{"compound": "AuSn3Te4", "space_group": "R3m, no. 160", "method": "r²SCAN", "density of states within about 0.4 eV of the Fermi level [states/eV per atom]": 0.363}
{"compound": "La2NiAg", "space_group": "P21/m", "system": "neutral Ag-on-La antisite (next to 3 Ag and 4 Ni), 32-atom cell", "method": "HSE06", "density of states within about 0.4 eV of the Fermi level [states/eV per atom]": 0.675}
{"compound": "YBiNb2O8", "space_group": "I-4, no. 82", "method": "rSCAN", "remark": "doubtful: it includes the strain energy of another functional's geometry", "energy of mixing from BiNbO4 and YNbO4 in the I41/a structure [meV/atom]": 3.263}
{"compound": "ordered MoS0.25Se0.5Te1.25", "space_group": "P3m1, no. 156", "system": "V_Mo (q = 0) (site 1 of 4), 36-atom host supercell, chemical potentials taken from the elemental phases", "method": "r²SCAN-L", "remark": "doubtful: it includes the strain energy of another functional's geometry", "formation energy [eV]": 3.50}
{"compound": "2H-barium nickelate", "space_group": "P63/mmc, no. 194", "system": "Mo_Ni, with 12.5% molybdenum", "method": "PBEsol", "net spin moment of the cell [μB]": 2, "largest spin moment on one atom [μB]": 0.618}
{"compound": "CsCl-type zirconium cobalt", "method": "PBEsol+SOC", "remark": "not the ground state", "density of states within about 0.2 eV of the Fermi level [states/eV per atom]": 1.182, "largest spin moment on one atom [μB]": 0.747, "largest orbital moment on one atom, in size [μB]": 0.043}
{"compound": "AgCu3Au4Sn4", "space_group": "C2/m, no. 12", "system": "(010)-oriented surface, 6.5 Å thin film", "method": "r²SCAN", "remark": "doubtful: the k-mesh, or the interpolation on it, may be too coarse", "density of states within about 0.2 eV of the Fermi level [states/eV per atom]": 0.279}
{"compound": "TiRh2Al", "space_group": "I4/mmm, no. 139", "system": "Ti_Al (q = 0), supercell of 32 atoms", "method": "HSE12s", "density of states within about 0.4 eV of the Fermi level [states/eV per atom]": 0.339}
{"compound": "MnAu3", "system": "(100) slab, thickness ≈ 8 Å, Pd substituted for the outermost Au", "method": "PBEsol", "density of states within about 0.2 eV of the Fermi level [states/eV per atom]": 0.360, "spin polarisation near the Fermi level [%]": -0.27, "largest spin moment on one atom [μB]": 4.272}
{"compound": "CaAl2O4 (monocalcium aluminate)", "space_group": "P21/m, no. 11", "system": "Na_Ca, on 1 of 4 sublattice sites", "method": "r²SCAN+D3(BJ)-ATM", "calculated widest gap near the Fermi level [eV]": 6.073, "calculated gap between filled and empty levels [eV]": 0.000}
{"compound": "Sn3Sb2As", "space_group": "I4/mmm, no. 139", "system": "(100)-oriented surface, 8.5 Å thin film", "method": "r²SCAN+SOC", "density of states within about 0.2 eV of the Fermi level [states/eV per atom]": 0.475}
{"compound": "CuPN2", "space_group": "I-42d, no. 122", "system": "Hf_Cu, on 1 of 10 sublattice sites", "method": "PBEsol", "substitution energy [eV]": 2.61}